First-principles data

Ni self-interstitial diffusion along the Σ3 (112)[11̄0] symmetric tilt GB in CsCl-type NiAl by DFT-PBEsol (remark: not checked against measurements) => defect segregation energy, E_seg, from the NiAl bulk to the boundary (negative for attraction) -1.17 eV